DFT results

chalcopyrite Ga₀.₅Al₀.₅As was studied in r2SCAN meta-GGA, where its net moment equals 0.00 μB per atom.

Within r2SCAN meta-GGA, 3R-calcium disilicide (R3̄m, #166) is found to have a net moment of 0.00 μB per atom.

Within r2SCAN meta-GGA, FeCoNi₂ (I4/mmm, #139) is found to have a net moment of 1.49 μB per atom.

Within r²SCAN+rVV10, ordered Hg₀.₂Cd₀.₄Zn₀.₄ (R3̄m, #166) is found to have a net moment of 0.00 μB per atom.

BaSnIr2O6 (C2/m) was studied in r2SCAN meta-GGA, where its net moment equals 0.00 μB per atom.

Within r2SCAN meta-GGA, Ca₄Mn₄Sn₃Sb (P4mm, #99) is found to have a net moment of 0.00 μB per atom.

Within r2SCAN meta-GGA, CaSn₂(OH)₆ (R3̄, #148) is found to have a net moment of 0.00 μB per atom.

TlMnBr₃ (Cmcm, #63) was studied in r²SCAN+U+rVV10, where its net moment equals 0.00 μB per atom.

Within r2SCAN meta-GGA, MgTi₃O (P4/mmm, #123) is found to have a net moment of 0.00 μB per atom.

K₄Zn₂Sn₁₂Ge₉ (P4₂/mmc, #131) was studied in r2SCAN meta-GGA, where its net moment equals 0.00 μB per atom.

InCrTe₂ (P3̄m1, #164) was studied in r2SCAN meta-GGA, where its net moment equals 0.00 μB per atom.

Within r2SCAN meta-GGA, Sc₄As₃S (Cmmm, #65) is found to have a net moment of 0.00 μB per atom.

Within HSE06+D3, thallium(I) oxide (Tl₂O) (P3̄m1, #164) is found to have a net moment of 0.00 μB per atom.

V₅Mn₇Fe₄ (P4̄3m, #215) was studied in r2SCAN meta-GGA, where its net moment equals 1.39 μB per atom.

BaCuO2 (Cmcm) was studied in r²SCAN+U, where its net moment equals 0.00 μB per atom.

Sc2Si4O11 (C2221) was studied in r2SCAN meta-GGA, where its net moment equals 0.00 μB per atom.